Relaxed structures from a DFT study of interstitial N near the interface of SiO2 on Si3N4

They can include metastable forms and reference structures, such as a clean host or a free molecule. Learned potentials proposed many of the starting structures, and made any amorphous part.

A periodic cell (H11N82O75Si97, charge +1), relaxed in r2SCAN:
265
Lattice="11.3 0 0 0 11.3 0 0.0291 0.0511 25.4063" pbc="T T T"
O 6.288 10.158 0.138
Si 6.862 8.641 0.239
N 1.78 6.474 0.323
Si 3.208 9.738 0.308
O 10.493 10.605 0.331
O 8.978 5.907 0.371
N 10.711 7.873 0.417
Si 9.609 2.256 0.68
O 4.975 5.933 0.786
N 4.172 8.372 0.813
O 11.062 2.952 0.934
N 1.66 9.278 0.858
Si 1.132 2.021 1.06
Si 6.103 4.808 1.073
N 3.759 11.158 1.089
N 8.279 3.104 1.278
Si 3.46 3.835 1.319
Si 5.493 10.924 1.282
Si 9.998 6.626 1.397
N 6.245 1.052 1.62
O 2.536 2.547 1.673
N 5.068 3.523 1.724
N 9.24 0.877 1.829
N 6.614 7.981 1.822
Si 1.51 6.136 1.943
Si 10.599 11.138 1.891
N 11.189 5.512 1.986
Si 7.754 1.606 2.073
N 0.655 0.892 2.225
N 2.702 4.974 2.331
N 7.089 5.294 2.42
Si 5.015 8.427 2.366
Si 1.284 9.199 2.556
Si 5.498 2.17 2.726
Si 8.015 3.905 2.785
N 5.188 10.064 2.803
Si 7.378 6.936 2.934
N 9.134 7.12 2.884
H 10.251 9.055 2.933
N 10.963 9.775 2.854
Si 3.739 11.027 2.883
N 1.455 7.548 3.052
N 7.057 2.563 3.41
Si 10.958 4.622 3.436
H 3.608 6.88 3.437
N 2.36 10.19 3.503
N 4.287 1.275 3.639
N 0.858 3.439 3.736
N 9.469 3.853 3.721
N 4.375 7.491 3.671
Si 0.683 1.712 3.826
Si 2.363 4.253 3.843
H 9.696 1.88 4.064
N 10.434 1.308 4.444
Si 9.636 6.726 4.515
N 11.136 5.999 4.629
N 6.802 7.389 4.564
N 2.39 5.678 4.731
Si 1.312 6.926 4.693
N 1.93 1.157 4.904
N 3.408 3.532 4.996
Si 3.497 1.87 5.104
N 8.415 5.558 5.1
Si 5.218 7.207 5.132
Si 1.856 10.733 5.076
H 7.387 2.456 5.191
Si 8.998 4.019 5.434
N 0.29 10.434 5.656
Si 10.238 0.329 5.765
N 9.239 7.79 5.823
Si 7.763 6.851 5.899
N 8.033 2.707 5.953
Si 3.284 4.997 5.955
N 4.85 5.665 5.998
N 1.802 7.72 6.179
N 3.034 10.165 6.227
H 10.83 4.986 6.341
N 8.871 10.703 6.256
N 5.028 8.274 6.532
H 5.51 10.673 6.457
N 10.144 4.298 6.632
N 4.137 1.545 6.698
Si 3.312 8.54 6.74
Si 9.252 9.1 6.854
Si 4.234 11.143 6.983
N 10.685 0.861 7.31
N 2.254 5.192 7.38
Si 5.785 5.271 7.397
N 6.986 6.564 7.38
Si 0.325 10.659 7.358
Si 7.435 2.489 7.54
N 6.036 3.545 7.645
Si 1.778 6.818 7.711
N 7.665 9.172 7.735
Si 7.948 10.904 7.741
Si 6.302 8.146 7.819
N 6.761 0.871 7.934
N 10.716 9.297 7.905
N 1.596 0.242 8.135
Si 4.644 2.564 8.088
Si 10.206 3.808 8.223
N 0.544 3.173 8.253
N 3.107 7.745 8.279
Si 0.483 1.514 8.394
N 8.887 2.723 8.506
Si 1.913 4.072 8.623
N 4.165 10.857 8.722
N 4.881 5.559 8.799
N 3.241 3.122 8.898
N 0.546 6.954 8.942
N 8.845 11.172 9.192
Si 5.625 0.376 9.252
Si 4.25 7.035 9.329
Si 0.153 8.605 9.254
N 5.579 8.158 9.443
Si 2.537 10.999 9.435
Si 9.366 1.476 9.585
N 10.144 4.885 9.564
H 5.239 5.019 9.579
N 5.071 1.873 9.724
N 1.583 9.593 9.853
N 11.05 1.3 9.972
H 9.314 4.793 10.13
N 1.613 4.787 10.182
Si 0.175 5.737 10.196
N 6.431 10.649 10.329
Si 3.55 2.33 10.427
N 2.377 1.035 10.695
Si 8.026 11.183 10.68
N 10.736 8.713 10.822
Si 5.85 9.121 10.835
N 3.687 6.547 10.869
N 8.405 1.583 10.992
H 8.675 7.032 11.143
Si 2.858 5.051 11.311
Si 0.613 0.926 11.379
Si 0.961 9.298 11.409
N 3.699 3.562 11.716
N 11.076 6.246 11.843
Si 9.898 7.547 11.767
N 4.426 9.164 11.922
Si 3.437 7.768 12.006
O 6.981 8.717 11.979
N 8.671 10.758 12.245
N 1.794 8.075 12.271
N 0.881 10.723 12.286
Si 9.052 1.185 12.501
N 10.748 1.636 12.616
O 2.213 5.51 12.752
Si 1.058 6.649 12.928
Si 7.423 9.926 13.026
O 5.709 4.74 13.127
N 6.051 11.01 13.107
Si 4.532 3.562 13.271
N 9.693 8.215 13.349
H 10.152 9.12 13.414
Si 4.59 10.167 13.407
N 4.085 7.254 13.5
O 5.36 2.22 13.57
O 3.259 11.068 13.57
O 7.999 1.646 13.678
Si 1.677 10.729 13.8
Si 6.473 1.138 13.966
O 7.652 6.728 13.967
Si 0.114 1.888 14.15
O 1.236 3.05 14.179
Si 6.353 5.792 14.153
N 4.952 6.928 14.313
O 0.924 6.88 14.544
O 0.894 0.543 14.637
O 3.621 3.803 14.631
Si 8.547 7.998 14.599
O 1.599 9.387 14.666
N 7.629 9.453 14.685
N 4.926 9.493 15.018
O 10.273 2.21 15.226
Si 2.272 3.279 15.422
O 6.401 0.566 15.5
Si 1.58 8.024 15.511
O 6.517 5.158 15.606
Si 4.611 7.978 15.715
Si 6.372 10.232 15.685
O 3.085 7.643 16.048
O 9.168 7.789 16.063
O 2.487 1.855 16.217
O 1.554 4.336 16.465
O 5.738 7.429 16.742
Si 10.273 2.002 16.826
O 10.587 5.814 16.838
O 0.802 8.292 16.89
Si 6.498 5.998 17.009
O 8.785 1.539 17.186
O 0.143 0.989 17.264
Si 9.444 6.83 17.346
O 6.245 10.001 17.288
Si 1.749 0.901 17.367
Si 0.255 4.658 17.431
O 2.033 10.578 17.467
O 10.589 3.382 17.571
O 7.978 6.158 17.607
O 5.558 5.12 17.919
Si 1.261 9.28 18.12
O 4.77 2.757 18.418
Si 8.046 1.781 18.597
O 2.32 1.584 18.72
O 7.364 3.251 18.685
O 9.879 7.542 18.733
Si 5.894 10.784 18.682
O 4.422 0.141 18.808
O 6.878 0.725 18.772
O 11.171 9.789 18.781
Si 5.871 3.858 18.867
O 0.645 5.099 18.915
Si 3.873 1.631 19.169
O 2.138 8.384 19.177
Si 10.09 8.9 19.609
O 9.147 1.456 19.719
O 8.634 9.564 19.809
O 6.103 9.824 19.967
O 3.858 6.53 20.223
O 5.764 4.541 20.315
Si 0.761 4.973 20.525
Si 2.536 7.461 20.485
O 3.943 2.111 20.705
O 1.851 3.797 20.74
O 1.338 6.445 20.944
Si 7.44 9.833 20.894
Si 4.84 5.591 21.142
O 10.719 8.792 21.1
Si 9.02 0.999 21.27
O 10.664 4.562 21.295
Si 3.135 3.233 21.545
O 7.726 11.321 21.516
O 10.303 0.105 21.656
O 2.905 8.471 21.706
O 8.952 2.435 22.016
O 3.965 4.546 22.026
O 5.791 6.55 21.996
O 7.319 8.704 22.041
Si 10.907 10.007 22.188
O 1.181 10.319 22.416
Si 10.043 3.564 22.463
O 2.651 2.43 22.833
Si 6.821 7.403 22.895
O 11.274 2.669 22.985
Si 2.226 9.213 22.966
O 8.095 6.476 23.282
O 10.15 9.488 23.51
Si 1.389 2.921 23.684
O 9.335 4.324 23.71
O 1.436 4.606 23.735
O 1.286 8.154 23.769
O 3.666 6.551 23.992
O 3.262 9.817 24.064
Si 8.32 5.354 24.442
N 6.105 7.793 24.397
Si 2.527 5.502 24.56
H 9.518 1.813 24.718
O 1.474 1.862 24.91
O 6.898 4.766 25.01
Si 4.688 7.177 25.127
Si 9.954 9.285 25.094
O 3.34 4.238 25.175
O 8.433 8.9 25.343
Si 1.066 7.996 25.36

A periodic cell (H11N82O75Si97, charge -1), relaxed in r2SCAN:
265
Lattice="11.3 0 0 0 11.3 0 0.0291 0.0511 25.4063" pbc="T T T"
O 6.324 10.137 0.122
Si 6.898 8.619 0.229
N 1.816 6.461 0.319
Si 3.246 9.723 0.294
O 10.52 10.594 0.335
O 8.999 5.918 0.371
N 10.748 7.861 0.414
Si 9.654 2.243 0.685
O 5.012 5.913 0.784
N 4.208 8.356 0.801
N 1.697 9.268 0.846
O 11.111 2.938 0.909
Si 1.178 2.007 1.058
Si 6.141 4.79 1.082
N 3.804 11.143 1.072
N 8.328 3.095 1.28
Si 3.499 3.824 1.32
Si 5.536 10.909 1.271
Si 10.031 6.619 1.401
N 6.292 1.038 1.607
O 2.58 2.533 1.671
N 5.107 3.506 1.72
N 9.284 0.869 1.84
N 6.653 7.962 1.808
Si 1.545 6.13 1.942
Si 10.641 11.129 1.899
N 11.224 5.502 1.976
Si 7.796 1.597 2.074
N 0.692 0.886 2.221
N 2.738 4.966 2.318
N 7.131 5.277 2.419
Si 5.054 8.409 2.359
Si 1.331 9.192 2.554
Si 5.54 2.153 2.722
Si 8.063 3.893 2.794
N 5.232 10.049 2.785
Si 7.416 6.922 2.933
N 9.171 7.114 2.875
H 10.296 9.048 2.949
N 11.009 9.765 2.851
Si 3.784 11.019 2.878
N 1.497 7.541 3.043
N 7.097 2.55 3.402
Si 10.999 4.621 3.44
H 3.637 6.871 3.419
N 2.404 10.187 3.486
N 4.334 1.264 3.629
N 4.417 7.466 3.648
N 0.902 3.438 3.72
N 9.516 3.846 3.721
Si 0.729 1.712 3.834
Si 2.405 4.254 3.839
H 9.732 1.83 4.115
N 10.505 1.297 4.479
Si 9.682 6.732 4.516
N 6.83 7.359 4.546
N 11.182 6.003 4.613
N 2.434 5.679 4.719
Si 1.358 6.929 4.702
N 1.986 1.152 4.882
N 3.452 3.537 4.975
Si 3.544 1.877 5.105
N 8.483 5.561 5.101
Si 5.244 7.19 5.129
Si 1.915 10.726 5.08
H 7.41 2.498 5.207
Si 9.064 4.025 5.449
N 0.375 10.413 5.687
Si 10.361 0.324 5.824
N 9.263 7.814 5.781
Si 7.802 6.85 5.888
N 8.066 2.747 5.955
Si 3.31 4.996 5.963
N 4.875 5.66 6.01
N 1.845 7.719 6.176
N 3.098 10.163 6.197
N 8.95 10.746 6.247
H 5.551 10.738 6.33
H 10.925 4.949 6.361
N 5.061 8.278 6.487
N 10.233 4.261 6.631
N 4.175 1.573 6.685
Si 3.357 8.543 6.751
Si 9.296 9.125 6.823
Si 4.291 11.159 6.947
N 10.847 0.833 7.353
N 2.274 5.189 7.368
Si 5.801 5.286 7.434
N 7.017 6.562 7.353
Si 0.448 10.611 7.423
Si 7.482 2.506 7.548
N 7.693 9.19 7.649
N 6.073 3.563 7.666
Si 1.804 6.821 7.725
Si 7.993 10.918 7.716
Si 6.342 8.153 7.779
N 6.817 0.898 7.887
N 10.733 9.267 7.866
Si 4.665 2.583 8.109
Si 10.296 3.743 8.227
N 1.721 0.114 8.292
N 0.633 3.121 8.285
N 3.137 7.747 8.286
Si 0.646 1.442 8.483
N 8.958 2.679 8.485
Si 1.96 4.087 8.648
N 4.278 10.84 8.637
N 4.887 5.58 8.834
N 3.271 3.125 8.916
N 0.525 6.923 8.9
Si 5.672 0.417 9.189
Si 0.092 8.562 9.247
N 8.895 11.137 9.166
N 5.657 8.151 9.345
Si 4.296 7.083 9.389
Si 9.428 1.43 9.578
N 10.2 4.832 9.559
H 5.235 5.021 9.607
Si 2.742 10.716 9.641
N 5.088 1.879 9.715
N 1.458 9.504 9.857
N 11.096 1.288 10
H 9.419 4.645 10.172
N 1.693 4.861 10.176
Si 0.204 5.729 10.194
N 6.455 10.702 10.25
Si 3.557 2.32 10.461
Si 8.033 11.142 10.643
Si 5.621 9.277 10.65
N 2.408 1.017 10.778
N 10.612 8.651 10.79
N 8.435 1.532 10.957
N 3.757 6.659 10.98
N 3.928 9.514 10.988
H 8.601 6.929 11.185
Si 2.927 5.135 11.345
Si 0.639 0.906 11.407
Si 0.828 9.253 11.407
N 3.713 3.591 11.716
N 11.071 6.221 11.831
Si 9.832 7.475 11.769
Si 3.413 8.127 11.871
O 6.627 8.79 11.905
N 1.732 8.093 12.274
N 0.782 10.689 12.28
N 8.497 10.706 12.252
Si 8.98 1.122 12.499
N 10.671 1.592 12.634
O 2.216 5.511 12.767
Si 1.067 6.643 12.913
Si 7.165 9.916 12.988
O 5.511 4.933 13.139
N 5.82 10.997 13.217
Si 4.491 3.65 13.306
N 9.625 8.2 13.32
N 4.355 8.379 13.301
H 10.053 9.119 13.353
O 7.908 1.608 13.637
O 5.363 2.333 13.65
O 3.107 10.911 13.689
Si 4.474 10.058 13.82
Si 1.515 10.658 13.822
O 7.584 6.739 13.862
Si 6.378 1.141 14.002
Si 6.068 6.147 14.067
Si 11.313 1.862 14.162
O 1.113 3.046 14.2
N 4.883 7.372 14.226
O 0.836 6.812 14.533
Si 8.437 7.989 14.528
O 3.516 3.797 14.647
N 7.475 9.42 14.648
O 0.806 0.532 14.654
O 1.223 9.354 14.694
O 10.178 2.155 15.264
Si 2.175 3.278 15.415
O 6.232 5.451 15.519
Si 1.421 7.985 15.501
N 4.807 9.733 15.495
O 6.448 0.611 15.557
Si 4.499 8.069 15.744
Si 6.399 10.278 15.808
O 2.941 7.743 15.996
O 9.079 7.788 16.006
O 2.416 1.853 16.213
O 1.43 4.311 16.479
Si 10.216 1.948 16.857
O 10.426 5.778 16.871
O 5.466 7.49 16.921
O 0.691 8.202 16.933
Si 6.303 6.097 16.985
Si 1.72 0.86 17.342
O 0.114 0.977 17.312
O 8.759 1.422 17.274
Si 9.295 6.848 17.305
Si 0.127 4.636 17.429
O 6.583 10.073 17.42
O 1.974 10.529 17.432
O 10.482 3.344 17.599
O 7.807 6.234 17.573
O 5.497 5.061 17.873
Si 1.22 9.227 18.093
O 4.801 2.701 18.401
O 2.347 1.5 18.7
Si 8.047 1.783 18.67
O 7.394 3.267 18.657
O 9.75 7.56 18.704
Si 5.976 10.788 18.746
O 4.466 0.08 18.759
Si 5.882 3.837 18.818
O 11.156 9.762 18.797
O 0.553 5.075 18.914
O 6.85 0.798 19.014
Si 3.902 1.565 19.126
O 2.12 8.358 19.169
Si 10.05 8.885 19.593
O 9.163 1.497 19.796
O 8.635 9.615 19.848
O 6.104 9.837 20.058
O 3.875 6.511 20.194
O 5.786 4.523 20.277
Si 0.752 4.942 20.507
Si 2.545 7.431 20.454
O 3.943 2.063 20.668
O 1.847 3.762 20.702
O 1.358 6.403 20.926
Si 7.457 9.835 20.953
Si 4.859 5.566 21.101
O 10.689 8.752 21.09
Si 9.043 0.985 21.326
O 10.679 4.533 21.328
Si 3.144 3.199 21.492
O 7.763 11.302 21.619
O 10.338 0.086 21.669
O 2.928 8.423 21.693
O 3.973 4.516 21.973
O 5.804 6.519 21.98
O 8.975 2.406 22.107
O 7.36 8.668 22.065
Si 10.925 9.969 22.166
O 1.205 10.268 22.378
Si 10.078 3.539 22.502
O 2.68 2.415 22.802
Si 6.841 7.359 22.886
Si 2.253 9.175 22.946
O 11.315 2.644 23.006
O 8.11 6.421 23.266
O 10.195 9.467 23.511
Si 1.439 2.902 23.682
O 1.476 4.587 23.732
O 9.395 4.311 23.755
O 1.317 8.125 23.763
O 3.704 6.528 23.989
O 3.286 9.792 24.045
N 6.139 7.762 24.392
Si 8.352 5.334 24.455
Si 2.562 5.485 24.561
H 9.549 1.787 24.729
O 1.541 1.846 24.908
O 6.932 4.739 25.015
Si 4.723 7.155 25.127
Si 9.991 9.272 25.095
O 3.378 4.22 25.172
O 8.468 8.884 25.325
Si 1.102 7.983 25.358

A periodic cell (H11N82O75Si97, charge -2, net moment 1 μB), relaxed in r2SCAN:
265
Lattice="11.3 0 0 0 11.3 0 0.0291 0.0511 25.4063" pbc="T T T"
O 6.289 10.138 0.144
Si 6.849 8.613 0.246
O 8.95 5.923 0.331
N 1.758 6.425 0.33
Si 3.188 9.725 0.308
O 10.497 10.567 0.308
N 10.702 7.844 0.432
Si 9.608 2.235 0.652
O 11.081 2.902 0.834
N 4.16 8.366 0.835
Si 1.16 1.987 0.942
O 4.961 5.945 0.853
N 1.655 9.244 0.878
Si 6.089 4.813 1.124
N 3.762 11.14 1.088
N 8.307 3.094 1.297
Si 3.465 3.808 1.318
Si 5.498 10.913 1.284
Si 9.982 6.59 1.395
N 6.264 1.04 1.615
O 2.543 2.509 1.606
N 9.259 0.854 1.818
N 5.072 3.512 1.756
N 6.62 7.959 1.84
Si 10.623 11.115 1.867
N 11.177 5.474 1.988
Si 1.504 6.1 1.956
Si 7.777 1.59 2.08
N 0.679 0.88 2.159
N 2.696 4.933 2.333
Si 5.023 8.412 2.387
N 7.107 5.275 2.455
Si 1.298 9.17 2.579
Si 5.52 2.151 2.736
Si 8.041 3.882 2.815
N 5.201 10.055 2.802
N 9.155 7.088 2.903
N 10.98 9.765 2.854
Si 3.747 11.013 2.888
Si 7.4 6.924 2.965
H 10.261 9.057 2.962
N 1.475 7.516 3.07
N 7.08 2.535 3.424
Si 10.985 4.588 3.453
H 3.647 6.872 3.507
N 2.38 10.163 3.512
N 4.308 1.257 3.629
N 0.891 3.403 3.735
N 9.499 3.82 3.745
N 4.424 7.481 3.715
Si 0.732 1.668 3.803
Si 2.393 4.226 3.862
H 9.746 1.796 4.128
N 10.51 1.238 4.476
Si 9.685 6.7 4.545
N 11.188 5.969 4.636
N 6.861 7.365 4.598
N 2.451 5.655 4.735
Si 1.369 6.9 4.733
N 1.982 1.121 4.889
N 3.45 3.507 4.998
Si 3.545 1.843 5.12
N 8.479 5.531 5.147
Si 1.923 10.696 5.118
Si 5.278 7.195 5.183
H 7.455 2.405 5.282
Si 9.067 3.987 5.479
N 0.376 10.394 5.726
Si 10.354 0.313 5.862
Si 7.83 6.833 5.943
N 9.311 7.769 5.859
N 8.135 2.66 6.005
Si 3.341 4.973 5.973
N 4.91 5.64 6.026
N 1.886 7.683 6.216
N 3.128 10.127 6.228
N 8.999 10.666 6.346
H 10.909 4.935 6.4
H 5.617 10.676 6.356
N 5.114 8.262 6.573
N 4.23 1.513 6.677
N 10.229 4.232 6.663
Si 3.396 8.509 6.809
Si 9.371 9.059 6.942
Si 4.357 11.104 6.957
N 10.817 0.829 7.406
N 2.31 5.149 7.377
Si 5.847 5.239 7.443
N 7.048 6.538 7.412
Si 0.427 10.619 7.441
Si 7.554 2.442 7.616
N 6.141 3.515 7.655
Si 1.857 6.778 7.761
N 7.775 9.135 7.806
Si 8.091 10.877 7.842
N 6.882 0.822 7.939
Si 6.386 8.123 7.886
N 10.832 9.259 8.007
Si 4.741 2.525 8.097
N 1.698 0.162 8.22
N 0.659 3.102 8.274
Si 10.325 3.723 8.263
N 3.206 7.671 8.326
Si 0.605 1.448 8.565
N 9.003 2.653 8.59
Si 2.016 4.021 8.637
N 4.306 10.788 8.67
N 4.946 5.519 8.844
N 3.341 3.065 8.891
N 0.632 6.948 8.973
Si 5.732 0.326 9.24
N 8.965 11.172 9.297
Si 0.322 8.606 9.384
Si 4.334 6.987 9.45
N 5.66 8.114 9.478
Si 2.695 10.928 9.496
N 10.275 4.828 9.568
H 5.27 4.937 9.609
N 5.194 1.832 9.688
Si 9.519 1.461 9.773
N 1.775 9.52 9.959
N 1.746 4.798 10.148
H 9.403 4.853 10.075
N 11.215 1.331 10.17
Si 0.288 5.711 10.203
N 6.519 10.609 10.323
Si 3.671 2.249 10.441
N 2.604 0.91 10.681
Si 8.09 11.16 10.759
Si 5.895 9.1 10.869
N 3.887 6.452 11.021
N 10.961 8.704 10.962
N 8.491 1.554 11.13
H 8.837 7.093 11.053
Si 2.967 4.965 11.334
Si 1.227 9.241 11.573
Si 0.852 1.006 11.679
N 3.798 3.485 11.675
N 11.179 6.222 11.819
Si 10.019 7.543 11.804
N 4.487 9.107 11.909
O 7.045 8.677 11.965
Si 3.788 7.571 12.323
N 8.67 10.68 12.311
N 2.068 7.949 12.433
N 1.05 10.679 12.441
Si 8.998 1.062 12.69
O 2.23 5.335 12.735
O 1.412 2.156 12.754
N 10.691 1.192 12.918
O 5.789 4.684 12.854
Si 1.172 6.539 12.918
Si 7.408 9.867 13.06
N 6.067 10.995 13.069
Si 4.601 3.591 13.259
Si 4.626 10.128 13.346
N 9.677 8.125 13.379
H 10.248 8.938 13.591
O 3.315 10.99 13.609
O 5.316 2.202 13.663
N 4.7 6.953 13.729
O 7.933 1.569 13.812
Si 6.096 5.9 13.876
O 7.524 6.718 13.886
Si 6.395 1.082 14.035
Si 1.764 10.658 14.012
Si 0.587 1.937 14.266
O 0.82 6.705 14.492
O 3.761 4.104 14.565
Si 8.46 7.892 14.565
O 1.462 9.23 14.72
N 7.586 9.377 14.696
N 4.875 9.396 14.91
O 1.518 3.054 15.043
N 1.221 0.51 15.08
O 10.493 2.363 15.116
Si 4.518 7.778 15.245
O 6.277 5.077 15.27
O 6.28 0.429 15.522
Si 1.502 7.81 15.478
Si 6.272 10.081 15.672
Si 2.722 3.715 15.832
O 3.045 7.477 15.814
O 9.117 7.679 16.023
O 5.607 7.255 16.348
Si 10.348 2.108 16.698
O 1.819 4.854 16.722
Si 6.318 5.822 16.694
Si 1.247 0.373 16.82
O 10.412 5.596 16.812
O 3.653 2.951 16.899
O 0.731 7.84 16.9
O 8.783 2.052 17.062
O 10.985 0.691 17.163
O 7.794 5.965 17.325
Si 9.264 6.632 17.252
O 6.194 9.87 17.272
O 1.688 10.177 17.315
Si 0.356 4.754 17.458
O 11.116 3.244 17.561
O 2.134 1.339 17.696
O 5.495 4.936 17.71
Si 1.008 8.946 18.068
O 4.388 0.39 18.175
Si 3.627 1.907 18.267
O 6.982 0.739 18.449
Si 5.789 10.97 18.433
Si 8.074 1.893 18.491
O 9.534 7.306 18.725
O 10.891 9.468 18.656
O 5.037 2.685 18.892
O 7.5 3.36 18.853
Si 5.982 3.933 18.888
O 0.392 5.35 18.972
O 1.929 8.285 19.236
Si 9.78 8.697 19.535
O 9.13 1.388 19.622
O 8.351 9.421 19.719
O 2.982 2.141 19.837
O 5.857 10.135 19.862
O 5.972 4.952 20.156
O 3.706 6.522 20.217
Si 2.4 7.436 20.533
Si 0.472 5.136 20.56
O 1.445 3.915 20.816
Si 7.179 9.867 20.761
Si 4.765 5.56 21.012
O 10.428 8.708 21.046
Si 2.82 3.125 21.064
O 1.167 6.519 21.098
Si 8.946 0.957 21.163
O 10.38 4.702 21.34
O 7.641 11.296 21.432
O 3.931 4.257 21.51
O 10.197 0.043 21.628
O 2.868 8.451 21.728
O 6.983 8.695 21.906
O 8.891 2.385 21.952
O 5.53 6.463 22.125
Si 10.752 9.911 22.106
O 1.038 10.195 22.335
Si 9.904 3.568 22.432
O 2.524 2.338 22.469
Si 6.642 7.385 22.837
O 11.187 2.748 22.968
Si 2.143 9.192 22.953
O 7.957 6.482 23.233
Si 1.403 2.893 23.479
O 10.077 9.415 23.493
O 9.172 4.278 23.706
O 1.526 4.564 23.663
O 1.251 8.123 23.796
O 3.65 6.533 24.026
O 3.166 9.83 24.063
Si 8.231 5.38 24.414
N 6.063 7.787 24.412
Si 2.529 5.462 24.562
H 9.452 1.78 24.701
O 1.55 1.898 24.777
O 6.845 4.778 25.05
Si 9.941 9.243 25.083
O 3.389 4.234 25.18
Si 4.667 7.159 25.16
Si 1.057 7.961 25.382
O 8.424 8.874 25.379
